DFT results

crystal; symmetry; functional; result
Hf₂MoCu; #123; PBEsol; energy of formation -0.13 eV per atom
Ba2NiAuAs2; P-6m2; r2SCAN; "resistivity from phonons at 300 K (in the basal plane) 20.30 μΩ cm; electron-phonon coupling constant λ 0.247; electrons' mean free path at 300 K 12.25 nm"